formula & case & method & remark & core-level Si 2p binding-energy shift (relative to the same atom without the defect) [eV] & initial-state part of the Si 2p shift (relative to the same atom without the defect) [eV] \\
\hline
model structure 3 for the SiO$_{2}$-on-Si(001) system & Si atom (bonded to 3 Si at 2.35 to 2.39 Å; 3.7 Å from the defect's centre; 8.9 Å into the Si from the interface) at a Si vacancy (charge -2; 8.8 Å into the Si from the interface) in a stack & PBEsol ΔSCF on HSE06 geometries & atoms' shifts narrowly missed their lab check; one small model of the interface; the carrier is trapped on other atoms nearby; the frozen core made Si's shifts 12% too large in test molecules; not converged with the cell's size & -1.14 & -0.93 \\